DFT-r2SCAN predicts that Al5Si (space group Cmmm) has a maximum phonon energy of 45 meV.
DFT-r2SCAN predicts that B2 ScAl (space group Pm-3m) has a maximum phonon energy of 44 meV.
DFT-r2SCAN predicts that Zr3O (space group P6322) has a maximum phonon energy of 54 meV.
PBEsol on HSE06 bands gives electron carriers in Al3GaP4 (space group P-43m) a maximum phonon energy of 60 meV.
PBEsol with spin–orbit coupling gives GaIr2BaAs (space group I4mm) a maximum phonon energy of 31 meV.
PBEsol with spin–orbit coupling predicts that LaAu2Si2 (space group I4/mmm) has a maximum phonon energy of 52 meV.
DFT-r2SCAN gives NiAs-type AlP a maximum phonon energy of 57 meV.
DFT-r2SCAN predicts that NiScC2 (space group P4/nmm) has a maximum phonon energy of 170 meV.
DFT-r2SCAN gives Y3Ag2Al9 (space group Immm) a maximum phonon energy of 48 meV.
DFT-r2SCAN predicts that half-Heusler RuZrSb has a maximum phonon energy of 26 meV.
PBEsol with spin–orbit coupling gives W2C (space group Pbcn) a maximum phonon energy of 93 meV.
PBEsol with spin–orbit coupling gives ThCr2Si2-type Ir2YSi2 a maximum phonon energy of 62 meV.